Task: estimate the DFT (PBEsol) result for Sr on Ga's site in ZnInGaO4 in R3m (ordered model, charge -1) (remark: its small supercell probably lowers the symmetry).
Answer: on-site IFC of Sr (softest axis) 14.0 eV/Å², on-site force constant of Sr along the intermediate principal axis 14.7 eV/Å² and largest eigenvalue of the on-site force-constant matrix of Sr 14.8 eV/Å²